Calculated properties

PbZrO3 (lead zirconate) [P21/m, no. 11] by r2SCAN -> density 8.226 g/cm³, mean distance to the nearest neighbour 2.124 Å, lattice constant a 5.631 Å, lattice constant b 3.485 Å, lattice constant c 7.171 Å, β of the conventional cell 96.40 ° [measured: PbZrO3 (Pbam): density 8.3 g/cm³]